Computed values

Within PET-MAD-S 1.6 (machine-learned potential), ScBSe₃ in I4̄m2 is found to have a bulk modulus of 79 GPa. Within SevenNet-l3i5 (machine-learned potential), Al₂CO in R3m is found to have a bulk modulus of 148 GPa. In4Al2N4AsP in Cm was studied in SevenNet-0+D3(BJ) (machine-learned potential), where its bulk modulus equals 87 GPa. K₄AgAuAs₂ in C2/m was studied in DFT-PBEsol, where its bulk modulus equals 23 GPa.